compound; space group; system; method; remark; result
wurtzite aluminum nitride; #186; C(Al), charge 0, spin 1/2, about Cs symmetry, nucleus: Al with 4 N at 1.87 to 2.03 Å, 3.15 Å from the atom with the most spin; HSE; the isotropic part lacks core polarization; "a_iso(²⁷Al) 84.3 MHz; b(²⁷Al) = (A_∥ − A_iso)/2 4.72 MHz"
reaction AlH2(dmap)* → AlH2* + dmap* on Al-terminated θ-CuAl2(001); -; dmap: 1-dimethylamino-2-propoxide; rev-vdW-DF2; this method puts whole depositions too far uphill; ΔE of reaction with adsorbates at infinite separation 0.28 eV